DFT results

ZrAuAl (P63/mmc) by HSEsol => computed band gap 0.00 eV
monoclinic K2YBiTe4 (P2/m, #10) by r2SCAN meta-GGA => computed band gap 1.93 eV
GeBi4Te7 (P-3m1) by HSE06 hybrid DFT => computed band gap 0.95 eV; vs experiment: band gap = 0.21 eV (electrical resistivity)
Li2SrSnTe2Se2 (Fmm2) by TM => computed band gap 1.22 eV
tetragonal LuGa4N5 (I4/m, #87) by r2SCAN meta-GGA => computed band gap 1.59 eV
hexagonal CsBeP (P6_3/mmc, #194) by r2SCAN meta-GGA => computed band gap 0.66 eV
monoclinic Hf2GeS4Se2 (Cm, #8), in the unit cell of Hf2ZrS4Se2 by DD-r2SCANH+SOC => computed band gap 0.98 eV
TiV2Ga3 (Cmmm), -2.4% uniaxial strain along [010] by HSE06 hybrid DFT => computed band gap 0.00 eV